DFT results

Calculations on Sb on Se's site in MgZn3Se4 (space group P-43m) (an ordered alloy) with HSE06 (remark: a further charge may be stable; not checked against measurements) yield a minimum stable charge q<sub>min</sub> of -1 e.

Calculations on Bi<sub>La</sub> in rhombohedral perovskite AlLaO<sub>3</sub> (with the pure elements as reservoirs) with HSE06 (remark: a hybrid suits this metal reservoir poorly; not checked against measurements) yield a defect formation energy with E<sub>F</sub> halfway between the VBM and CBM of 7.03 eV, a q minimizing the formation energy E<sub>f</sub>(q) at E<sub>F</sub> = E<sub>g</sub>/2 above the VBM of 0.00 e, a formation energy (charge 0, Fermi level at VBM) of 7.03 eV, a formation energy (charge -1, Fermi level at VBM) of 11.99 eV and a formation energy (charge -2, Fermi level at VBM) of 17.16 eV.

With r2SCAN with a full core hole, we obtain for the O atom (of those within 4 Å) whose 1s level changes most at an O vacancy (charge +2) in amorphous 3:1:1 indium-gallium-zinc oxide (remark: such values missed their lab check; a learned potential made the glass; some sites aren't minima in HSE06; some sites include a lasting rearrangement of the glass) a site-averaged O K-edge XANES onset energy (34 sites, 0.25 Mb cross-section criterion, 1 eV broadening, energy scale aligned with the measured ZnO peak) of 531.71 eV, a lowest site-resolved O K-edge NEXAFS onset (34 sites, threshold of 0.25 Mb, spectra broadened by 1 eV and calibrated to the experimental peak of ZnO) of 530.79 eV, a highest site-resolved O K-edge NEXAFS onset (34 sites, threshold of 0.25 Mb, spectra broadened by 1 eV and calibrated to the experimental peak of ZnO) of 532.68 eV, a standard deviation (1σ) of the O K-edge absorption onset over 34 sites of 0.48 eV and an arithmetic mean of the oxygen K-edge onsets of the 5 sites with bonds to 2 indium, 1 gallium and 1 zinc atoms (defined at 0.25 Mb, 1 eV spectral broadening, energy axis calibrated with the measured ZnO peak) of 531.81 eV.

With r²SCAN, we obtain for an O atom (neighbours Ga at 1.84 Å (which has 4 O), Ga at 1.93 Å (5 O), Zn at 1.97 Å (4 O)) in amorphous Ga-Zn-O with Ga:Zn = 5:1 (defect-free, quenched sample 4) (remark: not checked against measurements; a learned potential made the glass) an initial-state O 1s core-level shift (CLS) from the mean O binding energy in the defect-free film of -0.25 eV.

With rev-vdW-DF2, we obtain for an ordered monolayer of the amine C10H6F17N (R-NH2 → RNH2*, R = 1H,1H,2H,2H-perfluorodecyl) on bare rutile GeO<sub>2</sub>(110) (2.8 molecules per nm², 1 per cell) (remark: not checked against measurements; sensitive to the slab's thickness) a per-molecule reaction energy ΔE<sub>r</sub> (from the uncoated surface and gaseous reactant, ΔE<sub>r</sub> < 0 favorable) of -2.47 eV and an areal reaction energy ΔE/A (uncoated surface and gas as reference, ΔE < 0 favorable) of -6.9 eV/nm².

With r²SCAN, we obtain for an O atom (bonded to 1 In and 3 Zn; 3.88 Å from the defect) at interstitial H (charge +1; as a hydroxyl; nearest metals Zn at 2.3 Å, In at 2.5 Å, In at 2.5 Å, In at 2.7 Å and In at 2.8 Å) in amorphous In-Zn oxide (In:Zn = 1:3) (remark: such values missed their lab check; a learned potential made the glass; the sign means little, as η is near 1) a ¹⁷O NMR quadrupolar coupling parameter C_Q of -2.21 MHz and an asymmetry parameter η of the electric field gradient tensor of 0.92.

With r²SCAN, we obtain for fluorine interstitial (F_i) in a-In-Ga-Zn-O with In:Ga:Zn = 4:1:1 (remark: a learned potential made the glass; not checked against measurements; a lower hop is often missed; one hop doesn't show how mobile it is) a σ(E<sub>a</sub>) over sites, lowest single hop of F, q = -1 of 0.45 eV.

Calculations on Al(MeCp)Cl adsorbed on Al-terminated D023-ZrAl3(110) with rev-vdW-DF2 yield a shortest Al–Zr bond length between adsorbate and surface of 2.71 Å, a shortest bond from adsorbate Al to surface Al of 2.83 Å, a shortest Cl–Al bond length between adsorbate and surface of 2.41 Å, a largest C-C bond length inside the adsorbate of 1.49 Å, a longest intra-adsorbate Al-C bond length of 2.44 Å and an Al–Cl bond distance in the adsorbate of 2.39 Å.

Calculations on the ligand transfer F* + SnCl4 → Cl* + SnFCl3, which hands Cl to a top In atom (originally bonded to 6 F) on InF<sub>3</sub>(01-12) slab (1.17 nm² cell) with HSE06-D3(BJ)//r2SCAN+rVV10 (remark: not checked against measurements) yield a pre-reaction adsorption energy, negative for a bound state of -1.33 eV, an E<sub>rxn</sub>, isolated reactants to isolated products of -0.01 eV, a ΔE from separated reactants to adsorbed products, prior to desorption of -0.55 eV and a desorption energy of the gaseous reaction product of 0.54 eV.

With RPBE on rescaled r2SCAN geometries, we obtain for a free-standing 3.1 nm thick (0001) film of Pd2Al3 (space group P-3m1) (30 atomic layers, both faces Al-terminated and cut 1.02 Å above the next Pd layer, 300 K, current along [1-100]) (remark: not checked against measurements) a width-normalized ballistic conductance of 21.8 G₀/nm, an area-normalized ballistic conductance of 0.539 ×10¹⁵ S/m², a (G<sub>bal</sub>/A)/(G<sub>bal</sub>/A)_bulk of 0.963 and a relative conductivity σ/σ<sub>bulk</sub> (constant-τ approximation, same τ for both) of 0.893.

Calculations on the reaction Ru(EtCp)2* + O* → Ru(EtCp)* + cyclo[C(CH2CH3)(O)CHCHCHCH]* on Ru(10-15) precovered with 5.9 O per nm² (1.69 nm² cell) with rev-vdW-DF2 (remark: this method missed its lab check on clean surfaces' barriers; the layer rearranges into a higher form than its reference, and a lower one may exist; the search may have missed a lower arrangement of the layer; only an estimate, as no saddle converged; the clean surface's cell may differ in width; the clean surface's value is doubtful) yield a transition-state destabilisation relative to the clean surface, both energies referenced to the gas (positive = less stable) of 2.49 eV.

With r2SCAN+rVV10, we obtain for the band of the rock of CH3 bonded to Al (the higher in wavenumber of 2 such; one mode per cell) at the reacting site after the step AlMe2* → AlMe* + Me* (earlier: AlMe3 monomer dissociates at its bond to Me) on bare amorphous InGaZnO4 (1.2 nm² cell) (remark: not checked against measurements; one small patch, and a learned potential made the glass; the product may have lower forms) an infrared intensity per cell for polarization perpendicular to the surface of 0.8 km/mol.

Calculations on a freestanding rutile-type SnO<sub>2</sub> (P42/mnm) nanosheet with (101) faces and a thickness of 2 cation layers (bare) with r2SCAN+rVV10 (remark: not checked against measurements) yield an average Bader charge per cation in cation layer 1 from each surface, both sides averaged of 2.47 e.

With rev-vdW-DF2 on r2SCAN+rVV10 geometries, we obtain for one NO molecule in SiO<sub>2</sub> glass with six Si atoms per OH group (represented by Si<sub>36</sub>O<sub>75</sub>H<sub>6</sub>) (at one cell's lowest site, centred 3.14 Å from the nearest atom of the undisturbed glass, closest contact N to H 2.10 Å) (remark: not checked against measurements; the glass is a bond-switching model; the search can miss sites where the gas takes an electron or reacts) a binding energy of the dissolved species in the host (free gas as zero, negative if bound) of -0.36 eV.

With r2SCAN + T-matrix and Boltzmann transport, we obtain for Ag<sub>Al</sub> in w-AlN (charge +1, 3 unpaired electrons, no free-carrier scattering, 1e20 defects/cm³, averaged over directions) (remark: this method missed its lab check on dopants that give free carriers; leaves out scattering by the defect's spin or reorientation) a lattice thermal conductivity at 300 K with defect scattering from the mass difference only of 148 W/(m·K).

With RPBE//rev-vdW-DF2, we obtain for CH<sub>3</sub>OH(a) → CH<sub>2</sub>OH(a) + H(a) on HfN(100)-Hf/N (remark: not checked against measurements) a ΔE<sub>rxn</sub> (species adsorbed separately) of -0.23 eV.